{"formula": "AgGaSnSiP4", "sg": "I-4", "xc": "hybrid DFT (HSE06)", "calculated bandgap [eV]": 1.25}
{"formula": "BeMo2O4", "sg": "Fd-3m", "xc": "r2SCAN+U", "E_f [eV per atom]": -1.96}
{"formula": "MnSi3P5", "sg": "P1", "xc": "DFT (r2SCAN)", "low-frequency dielectric constant": 23.6}
{"formula": "Sr4HfN4", "sg": "P-1", "xc": "DFT (r2SCAN)", "V/N [A^3/atom]": 19.5}
{"formula": "Zn5Be4Fe3Si6O24", "sg": "P1", "xc": "r2SCAN+U", "V/N [A^3/atom]": 10.2}
{"formula": "Zr2O3S", "sg": "P4/nmm", "xc": "DFT (r2SCAN)", "mass per unit volume [g/cm^3]": 5.87, "decomposition energy ΔEd (compound minus competing phases) [meV/atom]": 42, "cohesive energy per atom [eV per atom]": 7.04}
{"formula": "disodium disilicate", "sg": "P21", "xc": "DFT (r2SCAN)", "bulk modulus [GPa]": 47}
{"formula": "ScAlTeO6", "sg": "P312", "xc": "DFT (r2SCAN)", "mass per unit volume [g/cm^3]": 5.04, "decomposition energy ΔEd (compound minus competing phases) [meV/atom]": 24, "cohesive energy per atom [eV per atom]": 5.51}
{"formula": "orthorhombic perovskite strontium tin oxide", "sg": "Pnma", "xc": "hybrid DFT (HSE06)", "calculated bandgap [eV]": 3.60, "observed": "optical gap = 4.06 eV (perovskite)"}
{"formula": "Hf2ReCu", "sg": "Fm-3m", "xc": "DFT (r2SCAN)", "shear modulus G [GPa]": 69, "modulus of elasticity [GPa]": 183}
{"formula": "HgAl2SiAs4", "sg": "Pmn21", "xc": "hybrid DFT (HSE06)", "calculated bandgap [eV]": 1.78}
{"formula": "RbBa3O2(100) surface", "sg": "Cmcm", "xc": "DFT (r2SCAN)", "E_surf [J/m2]": 0.14}